Crystal, Symmetry, System, Theory, Remark, "Nearest-neighbour W–Cd distance, charge state +2 [Å]", "Nearest-neighbour W–Cd distance, charge state +1 [Å]"
cubic CdMg3Te4, "P-43m, cubic", "tungsten interstitial (W_{i}), alloy with an ordered atomic arrangement", r²SCAN+rVV10, this charge state isn't settled, 2.90, 2.86